DFT results

When one Si atom on free-standing graphene with a four-atom hole (one C and its three neighbours) (at its landing site) is calculated with rev-vdW-DF2 on r2SCAN+rVV10 geometries (remark: bonds of the sheet break open; the spin state depends on the k-mesh), the magnetic moment from the integrated net spin density is 0.00 μ_B.